Simulation summary

Q: What does r2SCAN with HSE06 band edges give for Na_Hf in tetragonal hafnium oxide?
A: The ZPL energy for electron capture by the -1 charge state is 4.48 eV, the Franck-Condon shift d_FC for capture of an electron by a center of charge -1 is 3.61 eV, the average phonon energy ⟨ħω⟩ for electron trapping at a defect of charge -1 is 77 meV and the classical nonradiative multiphonon (NMP) barrier for electron capture in charge state -1 is 0.05 eV.

Task: estimate the r2SCAN result for monoclinic Hf0.5Zr0.5O2 (P21/c) containing W substituents at 12.5% of cation sites, with charge neutrality kept by cation vacancies at 6.25% of cation sites (0 GPa, Zr14Hf12W4O64 quasirandom supercell, single configuration).
Answer: tr(ε^S)/3 (static, relative) 19.5, lowest eigenvalue of the clamped static dielectric tensor 16.8, intermediate principal value of the clamped static dielectric tensor 20.4 and greatest principal value of the static relative permittivity tensor at zero strain change 21.2

Task: estimate the PBEsol on HSE06 geometries result for the model's 13 O atoms bonded to four Al in the amorphous Al2O3 in a stack of Al2O3 on gallium-terminated (001) GaAs (remark: atoms' shifts narrowly missed their lab check; one small model of the interface).
Answer: mean O 1s chemical shift (initial state) from the average binding energy in the bulk-like region of the amorphous Al2O3 0.27 eV, lower end of the range of initial-state O 1s binding energy shifts from the average line inside the amorphous Al2O3 -0.37 eV and upper end of the range of initial-state O 1s binding-energy shifts from the average line inside the a-Al2O3 0.73 eV

Task: estimate the transition-state theory with Eckart tunneling on ωB97M-V//ωB97X-D3(BJ) result for the gas-phase reaction MoH2Cp2 + cyclo[OSiH2OSiH2] → MoH(OSiH2OSiH3)Cp2 (second reactant: a molecular model of a siloxane ring of two Si; surface modeled: silica) (remark: not checked against measurements).
Answer: log10 of the per-collision reaction probability at 100 °C in the high-pressure limit -25.8, log10 of the per-collision reaction probability at 200 °C in the high-pressure limit -21.3, log10 of the per-collision reaction probability at 300 °C in the high-pressure limit -18.4 and log10 of the per-collision reaction probability at 400 °C in the high-pressure limit -16.4

Q: What does RPBE//rev-vdW-DF2 give for the CH2CH adsorbate on the Al/Ni-terminated NiAl(110) facet (remark: the same calculation in rev-vdW-DF2 missed its lab check)?
A: The formation energy (reference species: CH4(g), H2(g)) is 3.17 eV.

Task: estimate the PBEsol result for Gd-substituted Al0.83Sc0.17N in the zinc blende structure, with a Gd cation site fraction of 16.7% (0 GPa, Al32Sc8Gd8N48 quasirandom supercell, single configuration) (remark: not checked against measurements).
Answer: lattice constant a 4.604 Å

Q: What does r2SCAN+rVV10 give for the etch step *MoOF3 + *F → MoOF4(g) (the Mo is an adatom, and takes F from the terrace) on Mo(110) with 8.0 F per nm² on its terrace (1.12 nm² cell) (remark: the reference surface isn't in its lowest form)?
A: The zero-point correction to the activation barrier is -0.02 eV and the ΔZPE for the step to the separated products is 0.01 eV.

Task: estimate the r2SCAN+rVV10 result for the etch step (*Ge)2(*GeCl)GeCl + H(g) → (*Ge)(*GeCl)GeHCl + *Ge• (H• breaking the Ge-Ge back bond) on dimer-reconstructed Ge(100)-(2×1) surface with each dimer atom capped by one Cl (in-plane supercell area: 1.28 nm2) (remark: not checked against measurements; its electronic state is in doubt).
Answer: reaction energy referenced to the separated reactants -1.02 eV

Task: estimate the PBEsol (partly with r2SCAN force constants) + T-matrix and Boltzmann transport result for Ru on Al's site in zinc-blende AlAs [F-43m] (charge +1, no free-carrier scattering) (remark: the same calculation in r2SCAN missed its lab check on dopants that give free carriers; the defect's scattering is probably a little low).
Answer: defect density required to reduce the lattice thermal conductivity by 10% at room temperature 8.1e+18 cm⁻³ and defect density required to reduce the lattice thermal conductivity by 50% at room temperature 1.1e+20 cm⁻³

Q: What does r2SCAN give for Si on Ge's site next to a vacancy of Ge in rutile GeO2 [P42/mnm] (charge -4, C1 but nearly Cs symmetry)?
A: The d_min(Si–O) at the defect is 1.655 Å and the total magnetic moment (spin contribution) is 0 μB.

Task: estimate the RPBE//rev-vdW-DF2 result for the elementary step Al(C2H5)I* → AlI* + C2H5* on Al-terminated γ-phase TiAl(110) (remark: this method puts whole depositions too far uphill).
Answer: reaction energy E_rxn, non-interacting separate adsorbates 0.24 eV

Q: What does HSE06 (partly with r2SCAN force constants) + T-matrix and Boltzmann transport give for Si on In's site in zinc-blende InAs [F-43m] (charge +1, no free-carrier scattering, 1e20 defects/cm³) (remark: the same calculation in r2SCAN missed its lab check on dopants that give free carriers; the defect's scattering is probably a little low)?
A: The average inverse relaxation time for phonon-defect scattering at 0.5 THz (force-constant change ΔK only) is 0.022 ns⁻¹, the average inverse relaxation time for phonon-defect scattering at 1 THz (force-constant change ΔK only) is 0.68 ns⁻¹, the average inverse relaxation time for phonon-defect scattering at 1.5 THz (force-constant change ΔK only) is 12 ns⁻¹ and the average inverse relaxation time for phonon-defect scattering at 2 THz (force-constant change ΔK only) is 49 ns⁻¹.

Q: What does PBE0-D3(BJ)//ωB97X-D3(BJ) give for the gas-phase dissociative ionization e⁻ + OsBr4 → OsBr3⁺ + Br + 2 e⁻ (remark: not checked against measurements; a ground state's spin is unsure)?
A: The thermodynamic energy threshold E_thr at 0 K is 11.01 eV.

Task: estimate the LDA result for polar orthorhombic Hf0.5Zr0.5O2 (space group 29) with cation-site Mg at 3.12% and compensating O vacancies on 1.56% of the O sublattice (uniform cation-plane-crossing switching path through Pbcm (oxygen crosses), (111) film, ε_biax = -2%, one quasirandom Zr16Hf15MgO63 cell) (remark: not checked against measurements).
Answer: ferroelectric switching barrier 129.9 meV per formula unit, reaction energy of polarization switching, E_final − E_initial, without dopant rearrangement 1.1 meV per formula unit and spontaneous polarization P_s (half the switched charge along c) 64.9 μC/cm2

Q: What does DD-PBE0 on HSE06 geometries give for Mn_Si in diamond cubic silicon (charge -2, spin 5/2, about Td symmetry, nucleus: Mn with 4 Si at 2.43 to 2.44 Å, part of the defect and with the most spin) (remark: not checked against measurements)?
A: The C_Q(⁵⁵Mn) is 0.00 MHz.

Q: What does rev-vdW-DF2 give for CH2OH* → HCHO* + H* on Al/Sc-terminated Al3Sc(111)?
A: The d(O–H) at the transition state for the bond being cleaved is 1.37 Å, the TS imaginary mode frequency with a frozen slab (absolute value) is 1289 1/cm, the net Bader charge of the adsorbate at the transition state is -1.35 e and the E_ZPE(TS) − E_ZPE(IS) is -0.18 eV.